DFT results

Compound & System & Functional & Remark & Result \\
\hline
adsorbed TiCl$_4$ on clean TiN(100) & intact molecule, surface coverage 0.86 nm^-2 & RPA@PBEsol//r2SCAN+rVV10 & not checked against measurements & adsorbate binding energy E$_b$ (more negative = stronger binding) -4.17 eV \\
gaseous CFI2⁻ & singlet, anion of: fluorodiiodomethyl radical & ωB97X-D3(BJ) & - & zero point energy (ZPE) 0.151 eV \\